DFT results

According to r2SCAN+rVV10, the NaPt2Al(170) surface [Cmcm] has a work function of 3.8 eV. According to r2SCAN+rVV10, the Ag2Te2Se(11-2) surface [R-3m] has a work function of 4.8 eV. According to r²SCAN, the Sc2HfN3(112) surface [I4/mmm] has a work function of 2.1 eV. At the r²SCAN level, the Hf5Si3B(10-10) surface [P6_3/mcm] shows a work function of 4.5 eV. According to r²SCAN, the Hf3Au4Sn4(010) surface [Cm] has a work function of 4.3 eV. At the r²SCAN level, the (201) surface of BaYGe [Pnma] shows a work function of 2.7 eV. According to r²SCAN, the LiCu3(102) surface [Pmmn] has a work function of 3.9 eV. At the GGA-PBEsol level, the Zr2PdPt6Au(001) surface [C2/m] shows a work function of 5.0 eV. At the r²SCAN level, the Zr3W2Si3C(11-20) surface [P6_3/mcm] shows a work function of 4.3 eV. According to r²SCAN, the bct triiron boride(110) surface has a work function of 4.2 eV. According to r²SCAN, the MgZr2Cu2(310) surface [P4/mbm] has a work function of 4.0 eV. At the r²SCAN level, the Cr2GeO6(010) surface [Pmn2_1] shows a work function of 8.0 eV.